| Formula | Space group | Case | Theory | Remark | Binding energy Eb in the most energetically favorable arrangement identified (positive values indicate attraction) [eV] |
|---|---|---|---|---|---|
| Cu | Fm-3m | Ta-C pair (Ta on Cu's site and interstitial C), 108-site supercell | RPBE on rescaled r2SCAN geometries | not checked against measurements | 0.978 |